Calculated properties

1. anti-post-perovskite V<sub>3</sub>PN: LAK (remark: not checked against measurements) G/A (ballistic) across (001) 0.664 ×10¹⁵ S/m², G/A (ballistic) across (100) 0.703 ×10¹⁵ S/m², G/A (ballistic) across (010) 0.491 ×10¹⁵ S/m², G/A (ballistic) across (110) 0.680 ×10¹⁵ S/m², G/A (ballistic) across (101) 0.702 ×10¹⁵ S/m², G/A (ballistic) across (011) 0.610 ×10¹⁵ S/m²
2. reaction Ge(OH)<sub>4</sub>(g) + e⁻ → Ge(OH)<sub>3</sub>(g) + OH⁻(g): CCSD(T)//ωB97X-D3(BJ) (remark: not checked against measurements) thermochemical reaction threshold ΔE(0 K) 2.83 eV
3. Ru (ruthenium) in P6<sub>3</sub>/mmc, open [1-100] step on the (0001) surface, unreconstructed monatomic steps, vicinal (11-28) surface, terrace width 5.4 Å, averaged over the two alternating steps: RPBE on rescaled PBEsol geometries (remark: such dipoles came out smaller than the few measured ones) step-induced dipole moment μ per edge repeat (μ > 0 lowers the work function) 0.369 D
4. rutile TiO<sub>2</sub> with 1 Ti replaced by Ga and 1 by Sb in a supercell of 8 formula units, energetically preferred among the configurations studied, free of stress, space group No. 44 (Imm2), a ≤ b (ideal rutile host axes): LDA (remark: the same calculation in r2SCAN+rVV10 missed its lab check; undoped rutile TiO2 comes out much too soft) soft TO mode frequency for E ∥ a 69 cm^-1, soft-mode frequency ω<sub>s</sub> in the b direction 69 cm^-1, polar soft-mode frequency ω<sub>SM</sub> along c 112 cm^-1, soft-mode fraction of the ionic dielectric constant along a 0.29, b-axis soft-mode contribution normalized to the b-axis ionic dielectric constant 0.29, soft-mode fraction of the ionic dielectric constant along c 0.63
5. unsupported (111) nanosheet comprising 5 cationic layers of orthorhombic Pca21-Hf<sub>0.5</sub>Zr<sub>0.5</sub>O<sub>2</sub>, c-axis polarization, plane-by-plane Hf/Zr alternation, 2 extra F⁻ on the + surface and as many F in place of O on the − surface per 45 Å² cell: r²SCAN on r²SCAN+rVV10 geometries (remark: not checked against measurements; includes the effect of the field from its faces' net charge; it may have no barrier to the lower form; only metastable) surface excess energy per unit area, averaged over the top and bottom surfaces and referenced to the crystal and free HF and H<sub>2</sub>O at 0 K 0.477 J/m², relative energy ΔE with the bulk m-phase (P21/c) and isolated HF and H<sub>2</sub>O at 0 K as reference states 189.8 meV per cation, per-pair energy of placing charges on the bare film's surfaces by reaction with HF and elimination of H<sub>2</sub>O (negative means energetically favourable) -2.653 eV
6. c-boron nitride, Fe<sub>B</sub>, most stable geometry for each charge state: DD-r²SCAN (remark: not checked against measurements) isotropic elastic dipole in charge state -1 with the Fermi level at the VBM (positive for lattice expansion) 27.8 eV
7. bond scission of adsorbed CH<sub>2</sub>C(C)CH that gives CH<sub>2</sub>CC* and CH* on the Al-terminated (100) surface of RuAl: optB88-vdW//rev-vdW-DF2 (remark: not checked against measurements) energy of reaction with all species adsorbed separately 0.18 eV
8. amorphous SiO2 with 4.1 OH per nm², etch step (*O)3SiF + HCl(g) + NH3(g) → (*O)2SiClF + *OH + NH3(g) (HCl breaking the Si-O back bond, with NH3 as the proton's relay), at the Si that starts bonded to F at 1.58, O at 1.60, O at 1.61 and O at 1.63 Å, whose 1.63 Å bond breaks, 1.45 nm² cell: r²SCAN+rVV10 (remark: one patch of a glass that a learned potential made; one site of one small amorphous model; the reference surface relaxed to a lower form; the saddle covers only a later part of the step; the surface is metastable, as it has a lower form) Si-Cl distance at the transition state (a bond that the reaction forms) 2.11 Å, N-H distance at the transition state (a bond that the reaction forms) 1.02 Å, O-H distance at the transition state (a bond that the reaction forms) 1.23 Å, scissile Cl–H bond length in the transition structure 3.38 angstrom, scissile N–H bond length in the transition structure 1.27 angstrom, scissile Si–O bond length in the transition structure 2.26 angstrom
9. a-Al<sub>2</sub>O<sub>3</sub> (7.2 OH/nm²), reaction [C6H6N]* + GaMe3 → Me* + [C6H6N]GaMe2 (GaMe3 = trimethylgallium) at a full inhibitor layer of aniline (bound by aniline + OH* → C6H6N* + H2O; 4.5 per nm²), less one molecule per cell,, cell footprint 1.11 nm², gas pressure set to 10 Pa: transition-state theory on optB88-vdW//r²SCAN+rVV10 (remark: not checked against measurements; an unconfirmed saddle; one patch of a glass that a learned potential made; the slab has a lower form; with estimated vibrations) base-10 logarithm of the per-site net rate in s⁻¹ at 150 °C, assuming no competing reactions -7.1, base-10 logarithm of the per-site net rate in s⁻¹ at 250 °C, assuming no competing reactions -6.4, base-10 logarithm of the per-site net rate in s⁻¹ at 350 °C, assuming no competing reactions -5.9
10. gas-phase reaction SeH(vinyl) → Se + C2H4: ωB97M-V//PBE0-D3(BJ) (remark: not checked against measurements; spin-contaminated; the products need a change of spin) enthalpy of activation, ΔH‡, at T = 298 K for one step 189.1 kJ/mol, one-step Gibbs energy of the transition state relative to the reactants at 298 K and 1 bar 188 kJ/mol, one-step Gibbs energy of the transition state relative to the reactants at 500 K and 1 bar 188 kJ/mol, one-step Gibbs energy of the transition state relative to the reactants at 700 K and 1 bar 189 kJ/mol
11. baddeleyite (zirconia), V<sub>O</sub>-H<sub>i</sub> complex, charge 0, at a 3-fold site of O, C1 symmetry, local vibrational mode: the highest of 2: r²SCAN (remark: the H fills the vacancy) Δω<sub>harm</sub> (H→D at the defect) -398.1 cm^-1, harmonic H/D frequency ratio with the defect's H replaced by D 1.403
12. MoI3 adsorbed on Mo(110): RPBE//rev-vdW-DF2 (remark: the same calculation in rev-vdW-DF2 missed its lab check; a bond is so stretched that an adsorbate may be little more than its pieces; some starts fell apart, so it may be short-lived) binding energy to the surface (negative if bound) -5.00 eV, ΔE<sub>f</sub> (vs. Mo(s), HI(g), H<sub>2</sub>(g)) -4.65 eV
13. ordinary oxygen site in the vicinity of the interface of amorphous HfO<sub>2</sub> on amorphous InGaZnO<sub>4</sub>, 2.0 Å into the amorphous InGaZnO4 from interface 2, total charge +1, reaction: O-H → H on another O, sought towards the channel's middle: HSE06 (remark: one path at one site in one model; may include a change elsewhere in the stack; more than one step, with one saddle converged; not checked against measurements) forward barrier height 0.97 eV, back-reaction barrier, E<sub>b</sub>,rev 1.47 eV
14. electron-induced heterolytic cleavage SiF<sub>2</sub>Br<sub>2</sub> → SiF<sub>2</sub>Br⁺ + Br⁻ in the gas phase: PBE0-D3(BJ)//ωB97X-D3(BJ) (remark: not checked against measurements) thermochemical reaction threshold ΔE(0 K) 9.24 eV
15. Mg<sub>2</sub>Pb (magnesium plumbide) in Pnma, structure optimized with r2SCAN, axes chosen so that c > a > b: PBEsol + Boltzmann transport with a constant mean free path (remark: the same calculation in r2SCAN missed its lab check) n<sub>H</sub>(295 K) from the magnitude of the mean Hall coefficient 1.34 ×10²² cm⁻³, Hall mobility per nm of mean free path at 295 K 1.99 cm²/(V s)
16. wurtzite AlN with Be on 12.5% of the cation sites and Zr on 12.5% of the cation sites, stress-free, one quasi-random Al36Be6Zr6N48 cell: PBEsol (remark: the same calculation in r2SCAN+rVV10 missed its lab check; linear only in small fields; linear only in small strains; functionals disagree widely) square of the thickness-mode electromechanical coupling factor k<sub>t</sub> 13.3 %
17. β-gallium oxide in C2/m, Hg<sub>Ga</sub>, most stable geometry for each charge state: DD-r²SCAN (remark: the supercell may bias an open shell's anisotropy; not checked against measurements) rate of change of formation energy with (001) in-plane biaxial tensile strain at charge 0 -204 meV/%, strain coefficient of the formation energy for uniaxial stress along [100], tension positive, charge state q = 0 -17 meV/%
18. Y-doped wurtzite Al<sub>0.83</sub>Sc<sub>0.17</sub>N with Y on 8.33% of cation sites, no applied stress, one SQS realization with cell contents Al<sub>36</sub>Sc<sub>8</sub>Y<sub>4</sub>N<sub>48</sub>, uniformly poled (one domain): LDA (remark: not checked against measurements) piezoelectric stress constant e33 2.39 C/m², piezoelectric stress constant e31 -0.79 C/m², piezoelectric stress constant e15 -0.34 C/m², effective piezoelectric stress coefficient e<sub>31</sub>,f of a clamped film -2.14 C/m²
19. a-Si<sub>3</sub>N<sub>4</sub> surface bearing 4.3 NH<sub>2</sub> groups and 4.3 NH groups per nm², reaction Ru(C6H6)(chd) → Ru(C6H6)* + chd (Ru(C6H6)(chd) = (benzene)(1,3-cyclohexadiene)ruthenium) at a full inhibitor layer of acetylacetone (enol) (bound by Hacac + NH2* → C5H7O2* + NH3; 3.4 per nm²), less one molecule per cell,, cell footprint 1.16 nm²: optB88-vdW//r²SCAN+rVV10 (remark: not checked against measurements; from a constrained structure, not a true saddle; its edge-sharing tetrahedra may be unusually reactive; one patch of a glass that a learned potential made; the slab has a lower form; the true top may be higher) transition-state level, with the zero of energy at the separated reactants 2.50 eV, activation barrier from the adsorbed state 3.37 eV, inhibitor-induced shift in transition-state energy (inhibited minus uninhibited surface, each at its best site) 1.05 eV
20. (Ca, Hf)-codoped w-GaN with Ca on 25% and Hf on 25% of cation sites, relaxed lattice parameters and positions (zero stress), one Ga<sub>24</sub>Ca<sub>12</sub>Hf<sub>12</sub>N<sub>48</sub> SQS, no configurational averaging: LDA (remark: not checked against measurements) basal-plane static dielectric constant at fixed strain 11.47, static dielectric tensor component ε<sub>33</sub> at fixed strain 14.26
21. isolated neutral O–Zn diatomic system, energies in the center-of-mass system, collision at zero impact parameter, lowest state found: scalar-relativistic Hartree-Fock (remark: not checked against measurements) turning-point distance for a collision energy of 1000 eV 0.3899 angstrom, turning-point distance for a collision energy of 3000 eV 0.2463 angstrom
22. TiSi2 in Fddd, C54 structure, axes b < a < c, in tension along [010], other stresses relaxed: r²SCAN (remark: not checked against measurements) engineering strain corresponding to the ideal tensile strength 20 %
23. a-In–Ga–Zn–O with cation ratio In:Ga:Zn = 5:1:6, O atom (bonded to 1 In, 1 Ga and 1 Zn at 1.80 to 2.11 Å), pristine structure from quench run 4: HSE06 on r²SCAN geometries (remark: such values missed their lab check; a learned potential made the glass) ¹⁷O quadrupole coupling C_Q (eQV_zz/h) 4.39 MHz
24. monoclinic HfO2 in P21/c, interstitial Co, charge +1, spin 1, about Ci symmetry, nucleus: O with 1 Co at 2.04 Å and 3 Hf at 2.11 to 2.15 Å, 2.04 Å from the atom with the most spin, mean of 2 alike: r²SCAN on HSE06 geometries (remark: in a test radical the isotropic part was over 25% off the all-electron value) isotropic hyperfine interaction with the oxygen-17 nucleus -17.7 MHz, uniaxial hyperfine constant b of the oxygen-17 nucleus (A∥ = a + 2b) -3.68 MHz